Calculated properties

orthorhombic Zr$_3$Nb$_3$Ir$_2$ (Pmm2, #25); GGA-PBEsol; density of states within about 0.2 eV of the Fermi energy: 0.823 states/eV per atom
Fe2ZrGa2 (I4/mmm); LDA; magnetization M: 0.85 μ_B/atom
trigonal VSn$_4$Te$_{10}$ (P$\bar{3}$m1, #164), -1% uniaxial strain along [11-20]; HSE06+D3(BJ); theoretical band gap: 0.00 eV
monoclinic In$_8$Al$_2$P$_8$BiSb (Pm, #6), -1% biaxial strain in the (010) plane; r²SCAN; theoretical band gap: 0.28 eV
BeHg3Te5Zn (#6), -2% (001) biaxial strain; r²SCAN; atomic volume: 30.6 Å³/atom
SrMgZn2Ga2 (P-3m1); PET-OMat-S (machine-learned potential) (remark: without LO-TO splitting); ω$_{max}$(Γ): 193 cm⁻¹
monoclinic MoSn$_2$S$_4$Se$_2$ (C2/m, #12); r²SCAN+rVV10; E$_f$: -0.49 eV/atom
MnCuNi2Al4 (P4/mmm); GGA-PBEsol; ρ: 5.811 g/cc; ⟨d$_{NN}$⟩: 2.498 Å; length of lattice vector a: 3.996 Å; c: 6.152 Å; mean bond length between the Cu site and its 8 nearest neighbours: 2.570 Å
CoAu2Ni3Si6 (P4mm); M06-SX; density of states within about 0.4 eV of the Fermi energy: 0.201 states/eV per atom
cubic Fe$_2$MnNi (Fm$\bar{3}$m, #225); GGA-PBEsol; atomic volume: 10.9 Å³/atom
orthorhombic CsAuZnSe$_2$ (Cmme, #67); GGA-PBEsol; v$_t$ (polycrystal): 1.215 km/s; Debye temperature from elastic constants: 133.3 K
rhombohedral ordered Mg$_{0.25}$Cd$_{0.25}$Zn$_{0.5}$O (R3m, #160); GGA-PBEsol; Debye temperature from elastic constants: 350.7 K